Compound; Case; Theory; Remark; TS energy relative to separated reactants [eV]; Surface reaction barrier starting from the adsorbed state [eV]
amorphous Al2O3 with 7.2 OH per nm²; "reaction [C6H6N]* + Ru(tmm)(CO)3 → [C6H6N]Ru(tmm)(CO)2* + CO (Ru(tmm)(CO)3 = tricarbonyl(trimethylenemethane)ruthenium) at a full inhibitor layer of aniline (bound by aniline + OH* → C6H6N* + H2O; 4.5 per nm²), 1.11 nm² cell"; HSE06-D3(BJ)//r²SCAN+rVV10; "not checked against measurements; from a constrained structure, not a true saddle; one patch of a glass that a learned potential made; the slab has a lower form"; 6.94; 7.44